Simulation summary

CaEuN2 (C2/m)
functional: r2SCAN+rVV10
maximum local magnetic moment: 6.32 μB
μ_0M: 0.00 T
unsigned degree of spin polarisation at E_F: 0.00 %
lowest energy among non-FM spin configurations, referenced to FM: -33 meV per magnetic atom

monoclinic ZrNb3N6 (P21/m, No. 11)
functional: r2SCAN meta-GGA
density: 6.86 g/cm^3
signed distance to the hull of all other phases (positive above): 27 meV/atom
atomisation energy per atom: 6.62 eV per atom
density of states at the Fermi level: 0.21 per eV per atom

hexagonal Ti3Nb2Ga3 (10-10) (P63/mcm, No. 193)
functional: r2SCAN meta-GGA
surface energy: 2.11 J m⁻²

monoclinic Ni7Pd5 (C2/m, No. 12)
functional: r2SCAN meta-GGA
volume: 12.7 Å^3/atom

orthorhombic KLa2CuSe4 (Cmcm, No. 63)
functional: HSE06 hybrid DFT
calculated band gap: 1.80 eV

rhombohedral PbNb2O6 (10-11) (R3m, No. 160)
functional: r2SCAN meta-GGA
surface energy: 0.88 J m⁻²

rhombohedral Sr2PBr (R-3m, No. 166)
functional: the study of doping limits (r2SCAN+rVV10, against HSE06's band edges)
E_CBM − E_pin for n-type doping: -0.46 eV
p-type dopability limit above the valence band edge: 0.48 eV
larger of the n-type and p-type doping limits: 0.48 eV

alpha-MnMoO4
functional: r2SCAN+U
E_f(V_O) at the surface: 4.50 eV